| formula | case | method | remark | total energy minus that of the monoclinic film [meV per formula unit] |
|---|---|---|---|---|
| polar orthorhombic HfO2 (space group Pca2_1) with 6.25% of the cations replaced by Al and 6.25% by Ta | polar-phase (001) in-plane lattice, ε∥ = +2%, this phase in its lowest-energy epitaxial orientation, single quasirandom Hf28Al2Ta2O64 supercell | LDA | not checked against measurements | 67.9 |
| Al/Ta-codoped ZrO2 in the antipolar Pbca phase, 6.25 cation% Al and 6.25 cation% Ta | polar-phase (001) in-plane lattice, ε∥ = +2%, this phase in its lowest-energy epitaxial orientation, single quasirandom Zr28Al2Ta2O64 supercell | PBEsol | not checked against measurements | 91.7 |
| tetragonal (P42/nmc) Hf0.5Zr0.5O2 with Al on 6.25% of the cation sites and Ta on 6.25% of the cation sites | clamped to the polar phase's (001) plane at +2% biaxial strain, in its own lowest orientation, one quasi-random Hf14Zr14Al2Ta2O64 cell | LDA | the same calculation in r2SCAN+rVV10 missed its lab check; the tetragonal cell is distorted, and is tetragonal only on average | 83.7 |